Computed values

Within HSE06 + spin-orbit coupling, an AlGaN (56.25% Al)/In0.3125Al0.625Ga0.0625N heterostructure on GaN(0001) (remark: this method failed a lab check: barrier for holes) is found to have a valence-band offset (Al0.5625Ga0.4375N minus In0.3125Al0.625Ga0.0625N) of -0.185 eV.